| compound | space group | case | method | remark | result |
|---|---|---|---|---|---|
| Na6Zn5Mo11N22 | P3m1 | - | GGA-PBEsol | - | net magnetic moment μ 0.0 μB per atom |
| BiSbO2S | Cmc2_1 | (110) surface plane | r²SCAN | - | surface energy per unit area 0.3 J/m² |
| GaTeBr | Pnnm | - | HSE06+D3 | - | formation energy from the elements -0.7 eV/atom |
| TiVSi4 | F222 | - | r²SCAN | - | B_0 166 GPa |
| CuIn | P6/mmm | - | r²SCAN+rVV10 | - | average volume per atom 18 A^3/atom |
| Pr2O2S | I4/mmm | - | HSE | 4f levels left out | calculated direct gap E_g^dir 3.75 eV |
| ordered Cu10Ge1.5Si1.5 | R3m | (10-11) surface plane | r²SCAN | - | surface energy per unit area 1.4 J/m² |
| InMoO3 | R3c | - | r²SCAN+U, an upper bound | - | polar well depth 104.7 meV per atom; barrier height ΔE for switching the polarization from +P to −P 104.7 meV per atom |
| rocksalt ThN | - | - | r²SCAN, for the best-conducting or the mean polarisation | - | ħω at interband Im ε = 1 (best-conducting or mean polarization) 1.28 eV; first plasmon energy E_p (best-conducting or mean polarisation) 2.72 eV |
| BaBi3Ge3As5O24 | P3 | - | HSE | - | calculated direct gap E_g^dir 4.18 eV; density 6.54 g cm⁻³; decomposition energy (negative if stable) 23 meV per atom |
| ordered PbHf0.5Ti0.5O3 | P2_1/c | - | HSE | - | calculated direct gap E_g^dir 3.48 eV; calculated E_gap with SO coupling 3.45 eV |
| AgScV2Te4 | P21/m | - | HSE | - | largest local moment 2.64 μ_B; net magnetization 0.00 T; energy by which FM order is favored over the best competing order -77 meV per magnetic atom |
| Na2MgSiS4 | C2/c | (001) surface plane | r²SCAN+rVV10 | - | surface energy per unit area 0.3 J/m² |
| AlSi2C2N | Pmn21 | - | r²SCAN | - | net magnetic moment μ 0.0 μB per atom |
| Ti4ReOs3 | Im-3m | - | r²SCAN | - | density 13.41 g cm⁻³; decomposition energy (negative if stable) 6 meV per atom; energy of cohesion 7.00 eV/atom; density of states at the Fermi level 0.44 per eV per atom |
| HgZn2PdO4 | P2/m | - | r²SCAN | - | density 6.51 g cm⁻³; decomposition energy (negative if stable) 123 meV per atom; energy of cohesion 3.30 eV/atom |
| BaOs2B2 | I4/mmm | (001) surface | r²SCAN | - | work function 2.0 eV |
| BiTeI | Pmmn | - | rev-vdW-DF2 | - | net magnetic moment μ 0.0 μB per atom |
| CaMn3O4 | Pm-3m | - | r²SCAN+U, Reuss's bound at 300 K | - | K_R (300 K, r2SCAN+U) 138.2 GPa |
| BeCo2O4 | Fd-3m | element: O, hole: whole | r²SCAN, with a whole hole | - | energy of the first inflection in the oxygen K-edge XANES in the full core-hole (FCH) approximation 531.0 eV; position of the first O K-edge XANES peak (full core hole) 531.4 eV; absorption cross-section at the first O K-edge peak with a full core hole 1.527 Mb; position of the oxygen K-edge absorption maximum in the full core-hole (FCH) approximation 531.4 eV |
| γ-S | P2/c | (100) surface plane | r²SCAN+rVV10 | - | surface energy per unit area 0.1 J/m² |
| BaNd2PtO5 | P4/mbm | temperature: 300 | Boltzmann equation in PET-OMat, on a structure that the potential relaxed and DFT didn't | - | directionally averaged lattice contribution to the thermal conductivity at 300 K (MLFF + BTE) 2.27 W m⁻¹ K⁻¹; maximum directional lattice thermal conductivity κ_lat at T = 300 K (BTE with MLIP force constants) 2.64 W m⁻¹ K⁻¹; smallest principal value of the MLIP-based BTE lattice thermal conductivity tensor at 300 K 2.09 W m⁻¹ K⁻¹; κ_L anisotropy (max/min) at 300 K from the phonon BTE with an ML potential 1.26; mean lattice contribution to the thermal conductivity at 300 K with all elements monoisotopic (Boltzmann equation, machine-learnt potential) 2.28 W m⁻¹ K⁻¹; average phonon linewidth as a percentage of frequency at 300 K from a BTE calculation with a machine learning potential (MLP) 3.95 % |
| BiCdO2F | Pnma | - | r²SCAN+rVV10 | - | modulus of rigidity (G) 21 GPa; Young's modulus 55 GPa |
| CuNi3O4 | Cmmm | - | r²SCAN+U | - | modulus of rigidity (G) 90 GPa; Young's modulus 235 GPa |
| ordered Cd0.5Zn0.5Sb2 | P2_12_12_1 | - | perturbation theory (r²SCAN) | - | AMSET input high-frequency relative permittivity 12.7 |
| Mg2Ga2(CN2)5 | P-1 | - | r²SCANh | - | average volume per atom 13 A^3/atom |
| ScSbTe3 | R3m | temperature: 600, bands: hse06, carriers: holes, doping: 19 | strained cells' levels (r²SCAN, without spin-orbit coupling) | - | deformation potential E_def of the valence band 4.7 eV |
| (As2)(S6)2(As4O6)2 | R-3m | - | HSE06+D3 | - | average volume per atom 20 A^3/atom |
| gamma-TiCu | P4/nmm | - | r²SCAN, quasi-harmonic to first order | - | average linear CTE at 300 K (r2SCAN) 10.1 ×10⁻⁶ K⁻¹; r²SCAN mean coefficient of linear thermal expansion (CLTE) between 300 and 1000 K 10.8 ×10⁻⁶ K⁻¹; thermodynamic Gruneisen parameter γ_th at T = 300 K from the r2SCAN meta-GGA 1.56; constant-volume thermal pressure coefficient at 300 K from the r2SCAN functional 4.30 MPa/K |
| wurtz-stannite Cu2MgSiSe4 | - | - | r²SCAN | - | net magnetic moment μ 0.0 μB per atom |
| Mg2Si3O8 | C2/m | - | r²SCAN | - | calculated band gap 6.2 eV |
| CaNiC | P4_2/mmc | - | r²SCAN | - | modulus of rigidity (G) 50 GPa; Young's modulus 128 GPa |